GGA-PBEsol run on La2Y2Sc3AlO12 in P-4 finished: heat of formation = -3.49 eV/atom
LDA run on ordered Cu2Sb0.25As0.75 in Amm2 finished: electronic DOS in a window of about ±0.4 eV centered on the Fermi energy = 0.312 states/eV per atom
GGA-PBE run on HfZrO4 in P21/m, (010) surface, 3.6 Å film finished: EA = 2.25 eV
PET-OMat-S (machine-learned potential) run on fluorite-type Al2Pt in Fm-3m, Si substituting for Al, 1 of 16 replaced finished: substitution energy = 0.50 eV
GGA-PBEsol run on CoFeNi in I4mm, (100) face, 3.7 Å thick film finished: average nearest-neighbor distance = 2.321 Å, extent of the slab's atomic coordinates along the surface normal = 2.355 Å, minimum interatomic distance = 2.198 Å
PW91 run on tetragonal BaO4W (remark: doubtful: it includes the strain energy of another functional's geometry) finished: heat of formation = -2.73 eV/atom [experimental value: formation enthalpy = -1703 kJ/mol, or -2.942 eV/atom (298 K)]
GGA-PBE run on BiCuInZr in P4/nmm, (100) face, 6.3 Å thick film finished: electronic DOS in a window of about ±0.2 eV centered on the Fermi energy = 0.618 states/eV per atom
GGA-PBE run on AlMo2SnTi4 in R-3m, neutral Ti antisite on the Sn site, periodic cell with 32 atoms finished: electronic DOS in a window of about ±0.4 eV centered on the Fermi energy = 0.854 states/eV per atom